r²SCAN+D3(BJ) predicts that GaSb3S3Te3 (space group Pm) has a shortest distance from Te to its first shell of neighbours of 2.675 Å and a longest distance from Te to its first shell of neighbours of 3.466 Å.
r2SCAN meta-GGA gives Sc4As2SbSe (space group P2/m, monoclinic) a formation energy of -1.6 eV/atom.
DFT (PBEsol) gives Yb4SiSe3 (space group I4/mmm, tetragonal) (remark: doubtful) a formation energy of -1.5 eV/atom.
PET-OMat-S (machine-learned potential) predicts that FeCo7 (space group P4/mmm) has an energy relative to the Fm-3m structure of 1.56 meV/atom.
PBE0-1/3 gives Li12As2BiP (space group Imm2, orthorhombic) (ε = -3.6% along [010], all other strain components zero) a calculated band gap of 1.9 eV.
HSE06 hybrid DFT predicts that Co4ZnAl3 (space group P4/mmm) (on the lattice of Co4ZnGa3) has a density of states within about 0.2 eV of the Fermi level of 0.181 states/eV per atom, a shear modulus (Hill average) of 129.7 GPa, a Young's modulus (Hill average) of 312.0 GPa, an elastic constant C11 of 323.8 GPa, an elastic constant C12 of 101.5 GPa and an elastic constant C13 of 102.4 GPa.
mBEEF gives Si2H8NO2P (space group P2_1/c, monoclinic) a calculated smallest direct gap of 3.607 eV.
r2SCAN meta-GGA predicts that KLiHgAs (space group R3m) has a density of 4.987 g/cm³, a lattice constant a of 4.513 Å, a lattice constant c of 18.20 Å and a mean distance from the Hg site to its 6 nearest neighbours of 2.874 Å.
DFT (PBEsol) predicts that MnCoNi2 (space group C2/m) has a magnetic moment of 1.3 μB/atom.
r2SCAN meta-GGA predicts that BaW2O6 (space group P-31m) has a volume of 16 Å³/atom.
PET-MAD-S 1.6 (machine-learned potential) predicts that AlAgRu3Mo3 (space group Pmm2, orthorhombic) has a volume of 15 Å³/atom.
DFT (PBEsol) gives HgAg5Zn2 (space group I4/mmm) (remark: doubtful: the k-mesh, or the interpolation on it, may be too coarse) a density of states within about 0.2 eV of the Fermi level of 0.285 states/eV per atom.
PBEsol+DMFT predicts that NiAlSn (space group I4mm) has a calculated band gap of 0.0 eV.
DD-r²SCANH gives C2H6N10O2 (space group P-1, triclinic) (external pressure of 1.5 GPa) a calculated smallest direct gap of 6.128 eV.
r2SCAN meta-GGA gives MnVBaP2 (space group I-4m2, tetragonal) (biaxially strained by -1.5% in the (001) plane) (remark: doubtful) a density of states within about 0.2 eV of the Fermi level of 0.385 states/eV per atom, a spin polarisation near the Fermi level of -35.95 % and a largest spin moment on one atom of 2.975 μB.
PET-OMat-S (machine-learned potential) predicts that GaSn4S8 (space group F-43m, cubic) (remark: without LO-TO splitting) has a highest zone-center phonon of 284 cm-1.